First-principles data

DFT-PBEsol predicts that a neutral Hf-on-Mo antisite defect (Hf_Mo) (site 2 of 2) in HfMo2N3 in P6_322, no. 182 (36-atom cell) has a DOS near EF (about ±0.4 eV) of 0.366 states/eV per atom. PET-OMat-S (machine-learned potential) predicts that a Zn-for-Al substitution (Zn_Al) in Fe5Al2Si in Fmmm, no. 69 (1 in 8) has an energy of substitution of 1.20 eV.